Computed values

Re3S4Br (space group P21/c, No. 14); r2SCAN; splitting of the top two valence bands 0.00 eV
strontium gallium aluminum sulfide SrGaAlS4 (space group P4/nbm, No. 125); r2SCAN; splitting of the top two valence bands 0.00 eV
copper zinc fluoride Cu2ZnF8 (space group P21/c, No. 14); r2SCAN; splitting of the top two valence bands 0.00 eV
C10H6N6O3 (space group P-1); r²SCAN+rVV10; splitting of the top two valence bands 0.02 eV
RbCdScSe3 (space group P21/m); r²SCAN+rVV10; splitting of the top two valence bands 0.00 eV
cesium hafnium telluride Cs2HfTe3 (space group Cmcm, No. 63); r²SCAN+rVV10; splitting of the top two valence bands 0.08 eV
Nb2RhIrSn2 (space group Pm); r2SCAN; splitting of the top two valence bands 0.01 eV
Cs4CaHg3F12 (space group Im-3m); r2SCAN; splitting of the top two valence bands 0.77 eV
C12H14O2S (space group P-1, No. 2); r²SCAN+rVV10; splitting of the top two valence bands 0.04 eV
calcium zinc tungsten nitride Ca2ZnWN4 (space group Pmn21, No. 31); r2SCAN; splitting of the top two valence bands 0.00 eV
Bi2ScO4F (space group P4/mmm, No. 123); r2SCAN; splitting of the top two valence bands 0.48 eV
C18H17BrN2O2 (space group P21, No. 4); r²SCAN+rVV10; splitting of the top two valence bands 0.00 eV
Fr2O (space group R-3m); r²SCAN+rVV10; splitting of the top two valence bands 0.10 eV
Ag6Ge2O7 (space group P21, No. 4); r2SCAN; splitting of the top two valence bands 0.00 eV
ordered CdTe0.5Se0.5 (space group P-4m2, No. 115); r²SCAN+rVV10; splitting of the top two valence bands 0.00 eV
zirconium molybdenum sulfide ZrMo6S8 (space group R-3, No. 148); r2SCAN; splitting of the top two valence bands 0.37 eV
C8HKN4O2 (space group P21/c, No. 14); r²SCAN+rVV10; splitting of the top two valence bands 0.00 eV
yttrium chloride Y2Cl3 (space group C2/m, No. 12); r²SCAN+rVV10; splitting of the top two valence bands 0.24 eV
lanthanum yttrium vanadium oxide La3YV4O16 (space group C222, No. 21); r2SCAN; splitting of the top two valence bands 0.00 eV
K2Sn(SH)6 (space group R-3, No. 148); r²SCAN+rVV10; splitting of the top two valence bands 0.00 eV
Rb7O2Br3 (space group I4/mmm); r²SCAN+rVV10; splitting of the top two valence bands 0.00 eV
eulytite-type Bi4Ge3O12; r2SCAN; splitting of the top two valence bands 0.00 eV
C10H14Cl4 (space group P21, No. 4); r²SCAN+rVV10; splitting of the top two valence bands 0.00 eV
Ca2AsPO7 (space group Cm, No. 8); r2SCAN; splitting of the top two valence bands 0.21 eV